We ran DFT-PBEsol on Ta4FeZn (101) [P4/mcc] (5.8 Å thick film) and found that its DOS near EF (about ±0.2 eV) is 1.106 states/eV per atom.
When SrZn2Sn2 (100) [P2_1/m] (9.4 Å thick film) is calculated with DFT-r2SCAN (remark: doubtful), the DOS near EF (about ±0.2 eV) is 0.251 states/eV per atom.
When Te_Sb in ordered ScAs0.5Sb0.5 [P6_3/mmc] (1 in every 8 substituted) is calculated with r²SCAN+D3(BJ)+SOC (remark: doubtful: it includes the strain energy of another functional's geometry), the energy of substitution is -0.96 eV.
We ran optPBE-vdW on As_S in CoRh2S4 [Fd-3m] (with 12.5% arsenic) and found that its DOS near EF (about ±0.4 eV) is 0.561 states/eV per atom.
We ran DFT-r2SCAN on a neutral Pd interstitial in Pd8AuSn6 [R-3] (30-atom cell, from the pure elements) and found that its defect formation enthalpy ΔHf is -0.73 eV.
When the (010) surface of Mg5VO6 [C2/m] (4.5 Å film) is calculated with DFT-r2SCAN, the average nearest-neighbor distance ⟨dNN⟩ is 2.039 angstrom, the slab thickness between the outermost nuclei is 2.883 angstrom and the shortest interatomic distance d_min is 1.990 angstrom.
We ran DFT-HSE06 on Ir4Rh5 (110) [I4/mmm] (11.4 Å thick film) (remark: doubtful: it includes the strain energy of another functional's geometry) and found that its surface formation energy is 3.24 J m-2.
When La_Th in K2SrThSe4 [P2/m] (1 in every 4 substituted) is calculated with DFT-r2SCAN, the computed widest gap in the density of states around EF is 2.615 eV and the computed HOMO-LUMO gap is 0.000 eV.